First-principles data

We ran DFT (PBE) on Cl$_\text{S}$ (next to 1 Hf and 2 Sn) in HfSn$_{3}$S$_{8}$ (space group R$\bar{3}$m, #166) (with 12.5% chlorine) and found that its lattice parameter a is 7.420 Å, its c-axis length is 18.51 Å, its average nearest-neighbor distance at the 3-coordinate dopant site is 2.817 Å and its relative variation of the volume per atom is 3.417 %.
When a neutral O vacancy (site 2 of 3) in Sn3GeO8 (space group Cmmm) (24-atom cell, from the pure elements) is calculated with DFT (PBEsol), the defect formation energy is 3.99 eV.
When WSi$_{3}$C$_{4}$(11$\bar{2}$0) (space group P3m1, #156) (t$_{film}$ = 7.8 Å) is calculated with r2SCAN+SOC (remark: doubtful: it includes the strain energy of another functional's geometry), the E$_{surf}$ is 2.48 J m⁻².
We ran PET-MAD-S 1.6 (machine-learned potential) on NaLaTi$_{2}$O$_{6}$ (space group I$\bar{4}$2m, #121) and found that its atomic volume is 11.5 Å3/atom.
We ran DFT (PBEsol) on the (001) surface of Fe2CoNi (space group Cmcm) (6.1 Å film) and found that its work function is 4.93 eV.
When the (110) surface of TaC (space group F-43m) (3.4 Å film) is calculated with rev-vdW-DF2 (remark: doubtful: it includes the strain energy of another functional's geometry), the E$_{surf}$ is 2.64 J m⁻². Measurements on TaC (phase not stated) find a mean surface energy of 1.29 J/m² (1373 K).
We ran vdW-DF on TiMo$_{2}$NiGe$_{8}$ (space group Pm, #6) and found that its average DOS within approximately ±0.4 eV of the Fermi level is 0.409 states/eV per atom.
We ran r2SCAN+rVV10 on a sheet of 1T-HfS2 (space group P-3m1) (3 layers) and found that its electron affinity (EA) is 5.22 eV.